We ran r2SCAN meta-GGA on Cl substituting for Al at the Σ9 (221)[1-10] symmetric tilt grain boundary in CsCl-type RuAl (1.25 solute atoms per nm²) (remark: not checked against measurements) and found that its segregation energy from the same sort of site in bulk RuAl (negative if bound) (most stable site) is -1.19 eV.